Simulation summary

compound, space group, functional, magnetization M [μB/atom]
MnMg2S3, I-4m2, r2SCAN+rVV10, 0.00